First-principles data

We ran GLLB-SC on Ga₂Se₆Zn₃ in R3, No. 146 (uniaxial strain ε = +1% along [0001]) and found that its calculated bandgap is 2.3 eV. We ran DFT-HSE06 on Co₂Ni₃RhSc₆ in Immm, No. 71 and found that its calculated bandgap is 0.0 eV. When CMo₂NZr₂ in P2/m, No. 10 is calculated with HSEsol, the calculated bandgap is 0.0 eV. We ran DFT-r2SCAN on HfO₄Zn₂ in Pbam, No. 55 and found that its lowest zone-center optical phonon frequency (negative if imaginary) is 47.12 cm^-1, its direction-averaged lattice contribution to the thermal conductivity at 300 K is 8.794 W m-1 K-1 and its isotopically pure lattice thermal conductivity κ_pure at 300 K, averaged over x, y and z is 8.896 W m-1 K-1. When InAl3Sb2P2 in P3m1 is calculated with PET-OMat-S (machine-learned potential), the c44 is 23.11 GPa, the Poisson's ratio (Hill) is 0.280, the HV (empirical estimate) is 4.394 GPa, the longitudinal sound velocity vl (polycrystalline) is 4.949 km s⁻¹, the transverse elastic wave velocity in the polycrystal is 2.734 km s⁻¹ and the elastic-constant Debye temperature TD is 303.4 K. When A15 Nb₃Si in Pm3̄n, No. 223 is calculated with DFT (LDA), the DOS near EF (about ±0.2 eV) is 1.287 states/eV per atom. When GeV₇ in Pm3̄, No. 200 is calculated with BEEF-vdW, the ΔHf is -0.2 eV/atom. When Ca₂GeO₆Si in Fm3̄m, No. 225 is calculated with DFT-HSE06, the calculated smallest valence-to-conduction band gap at the same k-point is 4.066 eV. We ran DFT-PBEsol on AlCoLi₂O₄ in P2/m, No. 10 (remark: doubtful) and found that its electron band mass is 1.49 mₑ. We ran TASK on BeCN₂ in I4̄m2, No. 119 ((001) in-plane biaxial strain of +4.5%) and found that its calculated smallest valence-to-conduction band gap at the same k-point is 5.819 eV. When PtSi in Pm-3m is calculated with DFT-r2SCAN, the calculated bandgap is 0.0 eV. As measured, PtSi (phase not stated) has a band gap of 0 eV (metallic, no gap). When SiGe in P-4m2 is calculated with PET-OMAD-S (machine-learned potential), the ΔHf is 0.0 eV/atom. We ran DFT-PBEsol on CNi₆Zn₂ in Fm3̄m, No. 225 and found that its Poisson's ratio (Hill) is 0.320, its longitudinal sound velocity vl (polycrystalline) is 6.109 km s⁻¹, its transverse elastic wave velocity in the polycrystal is 3.145 km s⁻¹ and its elastic-constant Debye temperature TD is 480.5 K. When TiTa2Sb in P42/mmc is calculated with DFT-HSE06, the volume is 18 Å³/atom. We ran r2SCAN+rVV10 on Sc2ZrZn in P4/mmm (remark: doubtful: it includes the strain energy of another functional's geometry) and found that its ΔHf is -0.2 eV/atom. When Al₂Ir₅La in I4/mmm, No. 139 is calculated with DFT-HSE06, the compression modulus is 212 GPa.